compound	space group	case	functional	remark	result
HfZrGe$_2$O$_8$	I$\bar{4}$, No. 82	bismuth replacing germanium (Bi$_\text{Ge}$) (site 1 of 2), 1 of 4 replaced	r2SCAN meta-GGA	-	total magnetization of the cell 1 μB; maximum local spin moment 0.172 μB
Mg$_2$GeSiN$_4$	P2$_1$, No. 4	neutral germanium vacancy (V$_\text{Ge}$), 32-atom host supercell	DFT-LDA	-	total magnetization of the cell 2 μB
WZ aluminium arsenide	-	neutral antisite aluminum on the arsenic sublattice (Al$_\text{As}$), 36-atom host supercell	DFT (PBE)	doubtful	total magnetization of the cell 0.499 μB; maximum local spin moment 0.047 μB
ordered ZnS$_{0.4}$Te$_{0.6}$	Cm, No. 8	neutral zinc vacancy (V$_\text{Zn}$) (site 2 of 5), 30-atom host supercell	r2SCAN meta-GGA	doubtful	total magnetization of the cell 0.240 μB; maximum local spin moment 0.038 μB